Ca2Pd3GaAl4 in P-4m2 / DFT-r2SCAN / average volume of calcium atoms by Bader partitioning: 14.1 Å^3 / average volume of palladium atoms by Bader partitioning: 31.7 Å^3 / average volume of gallium atoms by Bader partitioning: 24.3 Å^3 / average volume of aluminum atoms by Bader partitioning: 10.8 Å^3
La4Pt2In5 in P2/m / DFT-r2SCAN / average volume of lanthanum atoms by Bader partitioning: 23.5 Å^3 / average volume of platinum atoms by Bader partitioning: 26.6 Å^3 / average volume of indium atoms by Bader partitioning: 31.3 Å^3
Au₇Mg₁₂Sr₂ in P6̄, No. 174 / DFT-r2SCAN / average volume of strontium atoms by Bader partitioning: 20.3 Å^3 / average volume of magnesium atoms by Bader partitioning: 7.5 Å^3 / average volume of gold atoms by Bader partitioning: 46.2 Å^3
high-temperature WLa₂O₆ / DFT-r2SCAN / average volume of lanthanum atoms by Bader partitioning: 18.4 Å^3 / average volume of tungsten atoms by Bader partitioning: 9.0 Å^3 / average volume of oxygen atoms by Bader partitioning: 14.8 Å^3